First-principles data

Crystal & Symmetry & Case & Method & Remark & Result \\
\hline
C interstitial near the Al$_2$O$_3$/4H-SiC(0001) interface & - & 2.8 Å into the amorphous Al2O3 from interface 1, the Si face, (0001), of 4H-SiC against Al2O3, bonded to 1 Al + 2 O at charge +2, bonded to 2 Al + 1 H + 1 O at charge -2, Fermi level at the VBM of 4H-SiC, against graphite & r2SCAN meta-GGA & one site in one model; its rebonding leaves an atom further out short of a bond; the defect moves or rebonds away from this site; not checked against measurements & formation energy (charge 0) 4.08 eV; formation energy (charge -1) 5.42 eV; formation energy (charge -2) 7.86 eV \\
B3 aluminium arsenide & - & vacant Al site (Va$_{\mathrm{Al}}$), μ$_{tot}$(q = -2) = 1 μB, μ$_{tot}$(q = -3) = 0 μB & HISS & such values missed their lab check & relaxation energy (charge -2, from the geometry of charge -3) 0.35 eV; Huang Rhys factor (charge -2, from the geometry of charge -3) 20; effective phonon energy (charge -2, along the -2/-3 configuration coordinate) 16 meV; relaxation energy (charge -3, from the geometry of charge -2) 0.40 eV; Huang Rhys factor (charge -3, from the geometry of charge -2) 24; effective phonon energy (charge -3, along the -2/-3 configuration coordinate) 16 meV \\
Hf at the Σ19 (116)[1-10] symmetric tilt grain boundary in bcc Mo & - & one solute atom per 0.61 nm² & DFT (PBEsol) & the same calculation in r2SCAN missed its lab check & segregation energy from a substitutional site in bulk Mo (negative if bound) (most stable site) -1.16 eV \\
β-Si3N4(0001) with 6.0 Si-H and 6.0 NH per nm² & - & O atom (in HO2; bonded to O, and to Si of the surface) of reacted O2 (turned into HO2 (with H from the slab, on Si)), θ = 0.67 nm⁻² & r2SCAN+rVV10 & other products may be lower & bond length O-O 1.46 Å; bond length O-Si (to the surface) 1.67 Å; height above the adsorbate-free surface's top heavy atom 1.2 Å \\
copper dialuminide & I4/mcm & random substitution of aluminum by sulfur, concentration 9% on the aluminum sublattice, 6.2 per 100 sites overall & DFT (PBEsol) & many defects may have changed form on relaxing & shortest distance from S to the nearest S 3.22 Å; shortest distance from S to the nearest Cu 2.30 Å; shortest distance from S to the nearest Al 2.32 Å; shortest distance from Cu to the nearest Cu 2.38 Å; shortest distance from Cu to the nearest Al 2.41 Å; shortest distance from Al to the nearest Al 2.61 Å \\
amorphous In-Ga-Zn oxide (In:Ga:Zn = 2:2:1) & - & hydroxyl's H at interstitial H (charge +1) & HSE06 on r2SCAN geometries & such values missed their lab check, which had only other elements; a learned potential made the glass; some sites include a lasting rearrangement of the glass & size of the quadrupole coupling C_Q of ²H (mean over 33 sites) 0.233 MHz; size of the quadrupole coupling C_Q of ²H (lowest of 33 sites) 0.124 MHz; size of the quadrupole coupling C_Q of ²H (highest of 33 sites) 0.300 MHz; scatter (1σ) of the size of the quadrupole coupling C_Q of ²H (over 33 sites) 0.042 MHz \\
wurtzite aluminium nitride & - & B atom occupying an Al lattice site paired with an Y atom occupying an Al lattice site (B$_{\mathrm{Al}}$–Y$_{\mathrm{Al}}$), charge -1, spin 1/2, about Cs symmetry, nucleus: Al with 4 N at 1.85 to 1.90 Å, 4.6 Å from the atom with the most spin & PBEsol on HSE06 geometries & rough, as it's sensitive to the k-mesh; the isotropic part lacks core polarization & isotropic ²⁷Al hyperfine coupling a 15.9 MHz; axial ²⁷Al hyperfine coupling b (A∥ = a + 2b) 0.82 MHz \\
β-Ga2O3 & C2/m & Fe on Ga's site next to Li on Ga's site, charge -2, spin 5/2, on the Ga site with 6 O at a mean 2.00 Å and the Ga site with 6 O at a mean 2.00 Å, about C1 symmetry, nucleus: O with 2 Ga at 1.82 to 1.84 Å and 1 Fe at 1.99 Å, 1.99 Å from the atom with the most spin & HSE06 hybrid DFT & - & isotropic ¹⁷O hyperfine coupling a -15.5 MHz; axial ¹⁷O hyperfine coupling b (A∥ = a + 2b) -1.94 MHz; quadrupole coupling eQVzz/h of ¹⁷O 5.94 MHz; field-gradient asymmetry η 0.23; net spin on the atom (in its Voronoi cell) 0.092 electrons; net s spin on the atom (in its PAW sphere) 0.009 electrons \\
InGaZnO$_4$ with an amorphous structure & - & reaction Zn-O + H2S → Zn-SH + H-O of one molecule with one Zn-O bond, at one 1.97 Å bond picked for a low transition state and for a low product, with the attacked Zn bonded to 4 O, and the leaving O to 2 Zn and 2 In at angles of 84°, 113° and 166° to the bond & rev-vdW-DF2 on r2SCAN+rVV10 geometries & barely checked against measurements; a learned potential made the glass; other bonds change too; probably about 0.2 eV too low, to judge by coupled cluster on molecules; the search is unsure in glasses with a metal; the attacked bond doesn't fully break & transition-state energy (relative to the free gas and the empty glass) 1.36 eV \\
gas-phase ligand-exchange reaction HfH$_3$(CH$_3$O) + AlH$_3$ → HfH$_4$ + AlH$_2$(CH$_3$O) & - & - & ωB97M-V//ωB97X-D3(BJ) & - & Eckart tunneling factor at the highest transition state (100 °C) 1; Eckart tunneling factor at the highest transition state (200 °C) 1; Eckart tunneling factor at the highest transition state (300 °C) 1; Eckart tunneling factor at the highest transition state (400 °C) 1 \\
elementary step Al(CH$_3$)$_3$* → Al(CH$_3$)$_2$* + CH$_3$* over the Al termination of Al$_3$Ta(110) in the presence of preadsorbed fluorine (15.1 atoms/nm²) & - & supercell area of 1.4 nm² & harmonic transition-state theory on optB88-vdW//rev-vdW-DF2 & the same calculation in rev-vdW-DF2 missed its lab check on clean surfaces' barriers; the surface itself rearranges; the layer rearranges into a lower form than its reference; the layer has a lower arrangement that the search missed; counts from the reactant's rearranged layer; the top may be too high, as its layer is in a higher form than the reactant's; the search may have missed a lower arrangement of the layer; may include a further rebuilding of the surface; the path may rise further; only an estimate, as no saddle converged; may be too fast, as any rise to the separated fragments isn't counted & log10 of the forward rate constant in s⁻¹ (200 °C) 4.0; log10 of the forward rate constant in s⁻¹ (300 °C) 5.6; log10 of the forward rate constant in s⁻¹ (400 °C) 6.6 \\
ordered In$_{0.5}$Al$_{0.5}$P & P$\bar{4}$m2 & N interstitial defect (N$_{\mathrm{i}}$) & r2SCAN with HSE06 band edges & a lower state may be missing & transition level above valence band (+1/0) 0.43 eV; transition level below conduction band (+1/0) 1.84 eV; transition level above valence band (0/-1) 1.06 eV; transition level below conduction band (0/-1) 1.21 eV \\
GaAlAs2 (P-4m2) with Te on 1.56% of the As sites (3.4×10²⁰ cm⁻³) & - & ordered alloy, periodic array of neutral dopants, at the undoped r2SCAN lattice, no spin-orbit coupling & LAK on r2SCAN geometries & the same calculation in HSE06 missed its lab check; the sampled k-points may miss some valleys & Fermi level above the valence band edge 2.115 eV; rise of the absorption edge 0.173 eV; optical effective mass of the electrons 0.311 m_e; unscreened plasma energy 1.23 eV \\
wolfram & Im$\bar{3}$m & random substitution of tungsten by palladium, N$_{defects}$/N$_{sites}$ = 3.0/100 & LDA on PBEsol geometries & - & density of states at the Fermi level 0.52 states/(eV atom) \\
clean 2×1-reconstructed Si$_{0.75}$Ge$_{0.25}$(001) surface & - & band of the symmetric P-H stretch of PH2 bonded to Si (one mode per cell) at the reacting site after the step PH3(g) → PH2* + H* (at the two atoms of one dimer (bare Si and bare Si)), 2.4 nm² surface cell & DFT (PBEsol) & the product may have lower forms & harmonic wavenumber 2266 cm-1 \\
surface-hydroxylated anatase TiO$_2$(001) (4.7 OH_t/nm²) & - & O atom (in HO2; bonded to H and O, and to Ti of the surface; donating an H bond to O) of the adsorbed product of the step OH* + H2O2 → OOH* + H2O, θ = 0.78 nm⁻² & HSE06 ΔSCF on r2SCAN+rVV10 geometries & the real surface's full reconstruction is left out; the product may have lower forms; less sure, as electrons probably drifted into a level that the hole pulls down & core-level O 1s binding energy (from the vacuum level of the adsorbate-free surface, calibrated to one measured line) 539.30 eV; core-level O 1s binding-energy shift (relative to the substrate's own line) 3.54 eV \\